DFT results

Q: What does DFT (r2SCAN) give for an O atom (bonded to 3 In; 3.34 Å from the defect) at an O vacancy (charge 0; the missing O was bonded to 1 In, 1 Ga and 1 Zn; nearest metals Ga at 1.7 Å, Zn at 1.8 Å, In at 2.4 Å, Zn at 3.2 Å and In at 3.4 Å) in amorphous InGaZnO₄ (remark: such values missed their lab check; a learned potential made the glass)?
A: The quadrupole coupling C_Q of ¹⁷O is 4.91 MHz and the field-gradient asymmetry η is 0.48.